Calculated properties

When PtS (space group P42/mmc) (at 2.5 GPa) is calculated with GGA-PBEsol, the (V − V0)/V0 is -1.718 %. When tetragonal Al2AsSb (space group P-4m2, no. 115) (at 3 GPa) is calculated with GGA-PBEsol, the (V − V0)/V0 is -4.327 %. When hexagonal CSTi2 (space group P63/mmc, no. 194) (at 5 GPa) is calculated with GGA-PBEsol, the (V − V0)/V0 is -2.394 %. When hexagonal Cu2La (space group P6/mmm, no. 191) (at 2.5 GPa) is calculated with GGA-PBEsol, the (V − V0)/V0 is -3.180 %. When zinc oxide (ZnO) (at 8 GPa) is calculated with GGA-PBEsol, the (V − V0)/V0 is -4.755 %. When tetragonal AlGaN2 (space group P4/mmm, no. 123) (at 5 GPa) is calculated with GGA-PBEsol, the (V − V0)/V0 is -1.918 %. We ran r²SCAN on wurtzite CdTe (space group P63mc) (at 6 GPa) and found that its (V − V0)/V0 is -10.77 %. When beta-cristobalite silica (space group I-42d, no. 122) (at 4 GPa) is calculated with r²SCAN, the (V − V0)/V0 is -13.51 %. We ran GGA-PBEsol on L11 CuPt (at 20 GPa) and found that its (V − V0)/V0 is -6.996 %. We ran GGA-PBEsol on α-Zr (space group P63/mmc) (at 1.5 GPa) and found that its (V − V0)/V0 is -1.493 %. We ran r²SCAN on rhombohedral germanium telluride (at 2 GPa) and found that its (V − V0)/V0 is -5.374 %. We ran GGA-PBEsol on tetragonal AlNaSi (space group P4/nmm, no. 129) (at 4 GPa) and found that its (V − V0)/V0 is -7.596 %.